Computed values

formula  case  theory  remark  change in vacuum level on surface modification, aligned to the potential in the slab interior [eV]
initially bare GaAs(110), after adsorbing 1.5 F per nm²  1.35 nm² cell  HSE06//r²SCAN+rVV10  a rebuilt layer, which a real surface needn't reach; r2SCAN+rVV10 missed its lab check on level shifts  0.29
H/Si0.5Ge0.5(100)-p(2×2) (buckled dimers) at 13.1 H nm⁻², from the clean surface  1.23 nm² cell  rev-vdW-DF2//r²SCAN+rVV10  a rebuilt layer, which a real surface needn't reach; one random arrangement of the alloy; r2SCAN+rVV10 missed its lab check on level shifts  -0.19
F-covered Si(111) at 11.7 F atoms/nm², starting from the clean (2×2) reconstruction with adatoms and rest atoms  1.53 nm² cell  r²SCAN+rVV10  a rebuilt layer, which a real surface needn't reach; this method missed its lab check on level shifts  1.59
GaN(0001) with 75% of the surface Ga atoms terminated by OH and 25% by H2O, after adsorption of 7.6 HF/nm²  1.05 nm² cell  RPBE//r²SCAN+rVV10  a rebuilt layer, which a real surface needn't reach; the polar slab has an unscreened field; the starting surface has a lower form  0.69
β-Si3N4(10-10) after N → 3 Br substitution at 0.8 sites/nm² on the clean surface  1.32 nm² cell  rev-vdW-DF2//r²SCAN+rVV10  a rebuilt layer, which a real surface needn't reach  -0.14
4H-SiC(000-1):H (1 ML H on the top C layer) after substitution of 1.0 H nm⁻² by F  0.98 nm² cell  HSE06//r²SCAN+rVV10  on the hexagonally stacked one of this polytype's two terraces; r2SCAN+rVV10 missed its lab check on level shifts  0.43
initially bare rutile SnO2(110) surface at HBr coverage of 2.3 nm⁻²  1.29 nm² cell  HSE06//r²SCAN+rVV10  sensitive to the slab's thickness  -0.11
diamond(100)-(2×1), with one H on each dimer atom, after adsorbing 15.8 O per nm²  1.01 nm² cell  HSE06//r²SCAN+rVV10  r2SCAN+rVV10 missed its lab check on level shifts  2.33
fluorinated anatase TiO2(001) with 4.7 terminal F per nm², after replacement of 3.1 O per nm² by 2 F each  1.28 nm² cell  RPBE//r²SCAN+rVV10  a rebuilt layer, which a real surface needn't reach  0.27
initially bare monoclinic WO3(001), after replacing 2.8 O per nm² by 2 Cl each  1.08 nm² cell  HSE06//r²SCAN+rVV10  -  0.43
reconstructed, F-bearing fluorinated monoclinic HfO2(-111) surface with 3.1 HF adsorbed per nm²  1.31 nm² cell  rev-vdW-DF2//r²SCAN+rVV10  a rebuilt layer, which a real surface needn't reach  -0.88
(2×1) Ge(100) with H on every dimer atom, one each, after 6.3 nm⁻² of the H is displaced by Cl  1.28 nm² cell  r²SCAN+rVV10  this method missed its lab check on level shifts  1.58